Calculated properties

compound & system & method & remark & zero-point energy correction to the reaction energy, from separated reactants to product [eV] \\
\hline
F-terminated Si(100)-(2×1), one F per dimer atom & etch step (*Si)2(*SiF)SiF + F(g) → (*Si)(*SiF)SiF2 + *Si• (F• breaking the Si-Si back bond; biaxially strained by -2%), 1.14 nm² surface cell & r²SCAN+rVV10 & its electronic state is in doubt & 0.04 \\